bare Al(111) surface, ordered monolayer of the carboxylic acid C13H10O2 (R-COOH → RCOO* + ½ H2, R = biphenyl-4-yl), 3.63 molecules per square nanometre, with 1 in the computational cell by r²SCAN+rVV10 on rev-vdW-DF2 geometries (remark: not checked against measurements) → work function of the unfunctionalized surface 4.17 eV
Ag atom dissolved interstitially in amorphous HfSiO₄, net charge 0, mean of the cells by r²SCAN+rVV10 on r²SCAN geometries (remark: not checked against measurements; a learned potential made the glass; charge or spin leaves the guest in some cells) → overall barrier to travel 10 Å from the most stable position 1.22 eV